Simulation summary

Compound & System & Functional & Remark & Result \\
\hline
freestanding (110)-oriented rutile TiO2 (P42/mnm) film 2 cation layers thick & bare surfaces & PBEsol on r2SCAN+rVV10 geometries & not checked against measurements & surface formation energy (mean of both faces) 0.43 J/m^2; absolute value of the vacuum-level discontinuity across the film 0.00 eV \\
free-standing HfO2 slab (parent phase: tetragonal P42/nmc, orientation: (100), cation layers: 8) & indices for (a, b, c) = (3.6, 3.6, 5.2) Å, 2 H2O(ads) per 37 Å² on each side & PBEsol on r2SCAN+rVV10 geometries & the same calculation in r2SCAN+rVV10 missed its lab check & surface formation energy (mean of both faces, relative to the crystal and free H2O at 0 K) 0.08 J/m^2 \\
Pbcn Hf0.5Zr0.5O2 (001) slab in vacuum (6 cation layers) & Miller indices referred to a 5.0 × 5.7 × 5.2 Å cell, alternating Hf and Zr planes, 2 H2O adsorbed per 28 Å² cell on each surface & r2SCAN+rVV10 & this method missed its lab check & surface formation energy (mean of both faces, relative to the crystal and free H2O at 0 K) -0.21 J/m^2; average adsorption energy E_ads per H2O molecule, referenced to the clean slab (negative if favourable) -1.888 eV \\
free-standing (211) slab of antipolar orthorhombic (Pbca) ZrO2 with 5 cation layers & indices for (a, b, c) = (10.1, 5.3, 5.1) Å, 8 H2O(ads) per 91 Å² on each side & LDA on r2SCAN+rVV10 geometries & the same calculation in r2SCAN+rVV10 missed its lab check & surface formation energy (mean of both faces, relative to the crystal and free H2O at 0 K) -0.70 J/m^2; average adsorption energy E_ads per H2O molecule, referenced to the clean slab (negative if favourable) -1.518 eV \\